Simulation summary

Crystal	Space group	System	Theory	Remark	Result
m-ZrO2	-	Te_O center, charge state +2, at the O site coordinated by 3 Zr at 2.05–2.16 Å	r²SCAN	such values missed their lab check	initial-state O 1s ΔBE referenced to the defect-free host (1 atom, distance to defect center 3.4 Å, algebraic minimum over 2 nonequivalent sites at that distance) 0.38 eV; initial-state chemical shift of the oxygen 1s binding energy, referenced to the perfect lattice, for the atom with the higher value of 2 distinct kinds lying 3.4 Å from the centre of the defect 0.45 eV; initial-state O 1s core-level binding energy shift relative to the pristine crystal for an atom 3.5 Å from the defect center 0.13 eV; initial-state O 1s core-level binding energy shift relative to the pristine crystal for an atom 3.6 Å from the defect center 0.53 eV; initial-state O 1s core-level binding energy shift relative to the pristine crystal for an atom 4.3 Å from the defect center 0.68 eV; initial-state O 1s core-level binding energy shift relative to the pristine crystal for an atom 4.6 Å from the defect center 0.70 eV
m-HfO2	-	Sn_Hf-S_O associate, charge state 0, at the O site coordinated by 3 Hf at 2.04–2.14 Å	r²SCAN	such values missed their lab check	initial-state O 1s core-level binding energy shift relative to the pristine crystal for an atom 3.3 Å from the defect center 0.07 eV; initial-state O 1s core-level binding energy shift relative to the pristine crystal for an atom 3.4 Å from the defect center -0.06 eV; initial-state O 1s core-level binding energy shift relative to the pristine crystal for an atom 3.6 Å from the defect center -0.12 eV; average change in oxygen 1s binding energy from its perfect-crystal value for 2 atoms 3.8 Å from the defect center (initial-state approximation) -0.02 eV; initial-state O 1s core-level binding energy shift relative to the pristine crystal for an atom 4.8 Å from the defect center -0.17 eV; initial-state O 1s core-level binding energy shift relative to the pristine crystal for an atom 4.9 Å from the defect center 0.19 eV
sapphire (Al2O3)	-	Y_Al-Hf_Al associate, charge state +1	r²SCAN	such values missed their lab check	average change in oxygen 1s binding energy from its perfect-crystal value for 3 atoms 1.6 Å from the defect center (initial-state approximation) 0.49 eV; average change in oxygen 1s binding energy from its perfect-crystal value for 3 atoms 2.8 Å from the defect center (initial-state approximation) 0.07 eV; average change in oxygen 1s binding energy from its perfect-crystal value for 3 atoms 3.0 Å from the defect center (initial-state approximation) 0.77 eV; average change in oxygen 1s binding energy from its perfect-crystal value for 3 atoms 4.4 Å from the defect center (initial-state approximation) 0.51 eV
hexagonal La2O3	P-3m1	Hf on La's site next to a vacancy of La, charge -2, on the O site with 4 La at 2.37 to 2.45 Å	r²SCAN	such values missed their lab check	initial-state chemical shift of the oxygen 1s binding energy, referenced to the perfect lattice, for the atom with the higher value of 2 distinct kinds lying 3.5 Å from the centre of the defect 0.14 eV; initial-state O 1s core-level binding energy shift relative to the pristine crystal for an atom 3.8 Å from the defect center -0.40 eV; initial-state O 1s core-level binding energy shift relative to the pristine crystal for an atom 3.9 Å from the defect center -0.49 eV; initial-state O 1s core-level binding energy shift relative to the pristine crystal for an atom 4.0 Å from the defect center 0.03 eV; initial-state O 1s core-level binding energy shift relative to the pristine crystal for an atom 4.8 Å from the defect center -0.23 eV; initial-state O 1s core-level binding energy shift relative to the pristine crystal for an atom 4.9 Å from the defect center -0.42 eV